DFT results

Q: What does LAK give for tetragonal GaMgPd4Y6 [I4/mmm] (remark: doubtful: it includes the strain energy of another functional's geometry)?
A: The ΔH_mix relative to Y3Pd2Mg (P4/mmm) and Y3Pd2Ga (P4/mmm) is 2.052 meV per atom.